formula, space group, method, theoretical VBM–CBM gap [eV]
FeV₅(PO₄)₆, "P1, #1", r2SCAN+U, 0.4
LiYCl₄ (lithium yttrium chloride), "I4₁/a, #88", DFT-HSE06, 5.9
Pt₃CuSn intermetallic, "C2/c, #15", DFT-r2SCAN, 0.0
Ca3SiO5, P63mc, DFT-HSE06, 4.4
Sc₄AlN₃ (scandium aluminum nitride), "P6₃/mmc, #194", DFT-HSE06, 0.0
UVO₅ (uranium vanadium oxide), "Pbcm, #57", DFT-HSE06, 2.2
Co₄NiPt intermetallic, "Pmmm, #47", DFT-HSE06, 0.0
OsO₃F₂, "P2₁/c, #14", DFT-HSE06, 3.8
LiTl₃O₂ (lithium thallium oxide), "C2/m, #12", DFT-HSE06, 1.2
La₃SnTe₂ (lanthanum tin telluride), "C2/c, #15", r2SCAN+rVV10, 0.0
Cs2HfO3, Cmcm, DFT-HSE06, 5.4
BaTe₂ (barium telluride), "C2/m, #12", DFT-HSE06, 0.6